First-principles data

PBEsol run on MoN (space group P63/mmc) finished: phonon-limited basal-plane resistivity at room temperature = 11.26 micro-ohm cm, c-axis ρ_e-ph at room temperature = 43.72 micro-ohm cm, electron-phonon coupling constant λ = 0.638, conduction-electron mean free path at room temperature = 5.380 nm
PET-MAD-S 1.6 (machine-learned potential) run on Nb2TiC3 (space group Immm) finished: wavenumber of the lowest-lying optical phonon at the Brillouin zone centre (negative if imaginary) = 150.0 1/cm
PBEsol run on Ni₂C (space group No. 140) finished: volume per atom = 8.4 Å^3/atom
HSE06 run on ordered Sc₀.₅Al₀.₅N (space group No. 123), at 2 GPa finished: calculated minimum direct band gap = 1.791 eV
LDA run on ZrCuSiAs-type ZnLaAsO finished: volume per atom = 18.0 Å^3/atom
PBEsol run on silver bismuthate (space group No. 12) finished: maximum phonon frequency at Γ (simulation cell) = 510.6 1/cm
r2SCAN run on PdSrTe (space group No. 216) finished: formation enthalpy = -1.16 eV/atom
PBEsol run on Mg2Cu3S4Te (space group R3m) finished: volume per atom = 20.4 Å^3/atom
HSE06+D3(BJ) run on Al₂B (space group No. 164) (remark: without LO-TO splitting) finished: ω_max(Γ) = 644 1/cm
HSE12s run on Sn₃NbTa₂Se₆ (space group No. 189) finished: maximum phonon frequency at Γ (simulation cell) = 315.5 1/cm
HSE06 run on NbZr₂YO₈ (space group No. 82), on the lattice of LaZr2NbO8 finished: calculated minimum direct band gap = 5.179 eV
PBEsol run on ordered Cs₀.₅K₁.₅Se (space group No. 115) finished: θ_D^el = 145.9 K
r2SCAN run on SnMgPb₂Se₄ (space group No. 10), on the lattice of Pb2CdSnSe4 finished: wavenumber of the lowest-lying optical phonon at the Brillouin zone centre (negative if imaginary) = 26.26 1/cm
r2SCAN run on diplatinum silicide (space group No. 129) finished: isotropically averaged Drude plasma energy = 2.893 eV, ab-plane unscreened plasma frequency = 2.883 eV, intraband plasma frequency ω_p (E ∥ c) = 2.913 eV, direction-averaged ρλ = 38.77 10⁻¹⁶ Ω m², in-plane ρλ product = 36.52 10⁻¹⁶ Ω m², out-of-plane (c-axis) ρλ product = 44.25 10⁻¹⁶ Ω m²
r2SCAN run on SnPbMg₂Te₄ (space group No. 10) finished: volume per atom = 30.1 Å^3/atom
LAK run on gallium monoxide (space group No. 44) finished: volume per atom = 15.9 Å^3/atom
HSE06 run on Zn₂CaGe₂ (space group No. 69) finished: electronic density of states near the Fermi level (within about 0.4 eV) = 0.207 states/eV per atom, maximum phonon frequency at Γ (simulation cell) = 256.9 1/cm
r2SCAN run on ZnHgBe₂Te₄ (space group No. 156) finished: calculated minimum direct band gap = 1.107 eV
r2SCAN run on ScNaF4 (space group P4/mmm) finished: average electron effective mass = 3.11 m_e
r2SCAN run on B3 beryllium telluride, -2.25% uniaxial strain along [110] finished: volume per atom = 22.4 Å^3/atom
PBEsol+DMFT run on Hf2VW (space group Fm-3m) finished: largest screened d-shell local moment in the paramagnetic phase = 2.381 μB, maximum short-time (τ = 0) d-shell moment = 2.816 μB
rev-vdW-DF2 run on ordered W₃Ge₀.₅Si₀.₅ (space group No. 200) finished: volume per atom = 15.1 Å^3/atom
r2SCAN+rVV10 run on GST124 (space group No. 160), +0.75% shear strain between [1-100] and [0001] finished: wavenumber of the lowest-lying optical phonon at the Brillouin zone centre (negative if imaginary) = 35.22 1/cm
WC run on ZnAgCdPt (space group No. 99), on the lattice of PtAuAgZn (remark: doubtful) finished: average v_F = 8.301 10⁵ m/s
r2SCAN run on Ga₂AlInN₃As (space group No. 6) finished: formation enthalpy = -0.46 eV/atom
LAK run on bismuth oxysulfide (space group No. 58), at 8 GPa finished: calculated energy band gap = 1.50 eV
PBEsol run on In₄CsI₅ (space group No. 87) finished: volume per atom = 42.6 Å^3/atom
SevenNet-l3i5 (machine-learned potential) run on ordered Mg₀.₇₅Hg₀.₂₅O (space group No. 65) finished: wavenumber of the lowest-lying optical phonon at the Brillouin zone centre (negative if imaginary) = 112.3 1/cm
PBEsol run on PtMo₃Se₈ (space group No. 148) finished: volume per atom = 19.1 Å^3/atom
RPA@r2SCAN run on Zr₃TeSe₂ (space group No. 155) finished: formation enthalpy = -1.34 eV/atom
rSCAN run on Y2AgSi (space group Fm-3m) finished: calculated energy band gap = 0.00 eV
LDA run on MgLiCsS₂ (space group No. 119) finished: volume per atom = 23.0 Å^3/atom